Formula; Symmetry; Case; Method; Remark; Result; measured
Y₆Ge₂As₃Se; #2; neutral antisite Se on the Ge sublattice, 36-atom cell, from the pure elements; DFT-HSE06; doubtful: it includes the strain energy of another functional's geometry; formation energy -3.54 eV; -
YCo₉Si₂; #141; As dopant on a Si site, 1 in 4; DFT-r2SCAN; -; "density of states within about 0.4 eV of the Fermi level 0.891 states/eV per atom; spin polarisation near the Fermi level -52.72 %; net spin moment of the cell 26.22 μB; largest spin moment on one atom 1.677 μB"; -
YTlGeBr6; P312; (11-20) surface, 3.6 Å film; DFT-PBEsol; doubtful: the cell's symmetry or starting geometry may have kept it from a lower structure; electron affinity 3.63 eV; -
Pb7SSe4Te2; C2/m; neutral Pb vacancy (site 3 of 4), 42-atom cell; DFT-HSE06; -; "computed widest gap near the Fermi level 0.915 eV; computed gap between filled and empty levels 0.000 eV"; -
ordered In₀.₅Ga₀.₅MnO₃; #146; F dopant on an O site (3-fold site), 1 in 24; DFT-HSE06; -; "computed widest gap near the Fermi level 1.430 eV; computed gap between filled and empty levels 1.430 eV; net spin moment of the cell 33 μB; largest spin moment on one atom 4.286 μB"; -
RaCa₂As₂; #164; -; DFT-HSE06; doubtful; hole mass (harmonic mean over directions) 0.562 m_e; -
ScGa₂Al₃N₆; #156; S dopant on a N site (site 4 of 6), 1 in 18; DFT (LDA); -; "net spin moment of the cell 0.920 μB; largest spin moment on one atom 0.101 μB"; -
K2NaCoN6O12; Fm-3; neutral O vacancy, 44-atom cell, from the pure elements; DFT-r2SCAN; -; formation energy 2.10 eV; -
V2CdBr6; C2/m; -; DFT (LDA); not the ground state; net magnetic moment 0.67 μB per atom; -
ordered LiNbSe₁.₅S₀.₅ (112̄0); #156; 6.9 Å film; DFT-r2SCAN; -; ionization potential 4.17 eV; -
CdO (cadmium oxide); -; (101)-cut slab, about 10 Å thick, with Hg for the outermost Cd; DFT-PBEsol; -; "mean distance to the nearest neighbour 2.066 Å; height between the outermost atoms 8.658 Å; distance from a replaced site to the nearest atom of the rest of the film 1.987 Å"; -
ferroelectric α-K2ZnBr4; P21; -; DFT-r2SCAN; -; "lattice constant a 7.285 Å; lattice constant b 7.539 Å; lattice constant c 9.015 Å"; -
VAl₁₂; #204; Ga dopant on an Al site, 1 in 24; HSE12s+SOC; -; density of states within about 0.4 eV of the Fermi level 0.403 states/eV per atom; -
zinc-blende InSb; F-43m; Gd substituting for In, 12.5% Gd; BEEF-vdW; -; "net spin moment of the cell 7.062 μB; largest spin moment on one atom 6.789 μB"; -
LaAuCu₂ (112̄0); #160; 8.6 Å film; DFT-HSE06; -; work function 3.56 eV; -
Pd5Au7; C2/m; (100) surface, 19.3 Å film; DFT-r2SCAN; -; surface energy 1.37 J/m²; -
CuInSn; #131; -; DFT-HSE06; -; computed band gap 0.00 eV; -
Mo3VSe5Te3; Pm; -; LAK; -; computed band gap 0.00 eV; -
CsKLi₂TiSe₄; #3; -; LMBJ; -; hole mass (harmonic mean over directions) 1.278 m_e; -
ordered Cs₀.₅Na₀.₅MgSb; #12; -; DFT-PBEsol; -; volume 31.7 Å³ per atom; -
α-SnO; P4/nmm; sheet, 2 layers; DFT-r2SCAN; -; electron affinity 3.46 eV; SnO (P4/nmm): electron affinity 3.8 eV (printed film about 4 nm thick, UPS)
Be₂ZnSe₃; #9; Sb dopant on a Se site (site 1 of 3), 1 in 18; WC; -; "net spin moment of the cell 1 μB; largest spin moment on one atom 0.202 μB"; -
Y₂Cu₃Al₂; #12; -; r2SCAN+SOC; -; density of states within about 0.4 eV of the Fermi level 0.556 states/eV per atom; -
CaNi₂RuO₆; #146; In dopant on a Ru site, 1 in 4; DFT-r2SCAN; -; "net spin moment of the cell 19 μB; largest spin moment on one atom 1.696 μB"; -